First-principles data

Y2NiAl4Si2 (I4/mmm), neutral Ni-on-Si antisite, 36-atom cell, from the pure elements by HSE06 (remark: doubtful: it includes the strain energy of another functional's geometry) => defect formation energy 0.0 eV
Cu3Sn (#194), sodium substitutional on tin (Na_Sn), 1 out of 6 by r2SCAN => density of states within about 0.4 eV of the Fermi level 0.262 states/eV per atom
Sn2HgS3 (#139), neutral antisite sulfur on the tin sublattice (S_Sn), 30-atom host supercell, chemical potentials taken from the elemental phases by MACE-MPA-0 (machine-learned potential) => defect formation energy 1.3 eV
SrSeO3 (P21/m), (100) surface, 8.4 Å film by PBEsol => electron affinity 1.5 eV
ScPt2Zn (#123) by HSE06 => calculated band gap 0.0 eV
(001)-oriented BaY3Ru surface (#51), 6.6 Å thick by r2SCAN => work function 2.6 eV
InAlPSb (Pmm2), Cd substituting for In (site 3 of 3), 1 in 6 by DD-r2SCANH => calculated widest gap near the Fermi level 0.549 eV, calculated gap between filled and empty levels 0.000 eV
Au6Ag5In, (001)-oriented slab, film thickness ca. 12 Å, Miller indices {110} in the underlying tetragonal lattice, Cu substitution at the outermost Au positions by PBEsol => mean distance to the nearest neighbour 2.743 Å, height between the outermost atoms 10.09 Å, distance from a replaced site to the nearest atom of the rest of the film 2.631 Å
Hf5Se7Te3 (P3m1) by LDA => density of states within about 0.4 eV of the Fermi level 0.226 states/eV per atom
D022 VAl3 (I4/mmm), Be substituting for Al (site 2 of 2), 1 in 27 by r2SCAN => lattice constant a 3.724 Å, lattice constant c 8.242 Å, mean distance from the doped site to its 12 nearest neighbours 2.687 Å, change in volume per atom -1.085 %
FrAlGe (P4/nmm), Si substituting for Ge, 1 in 8 by PBEsol (remark: doubtful) => density of states within about 0.4 eV of the Fermi level 0.171 states/eV per atom
CsNiBr3 (cesium nickel tribromide) (#194), neutral hydrogen interstitial defect (H_i), 30-atom host supercell, chemical potentials taken from the elemental phases by HSE06 (remark: doubtful: it includes the strain energy of another functional's geometry) => defect formation energy 1.4 eV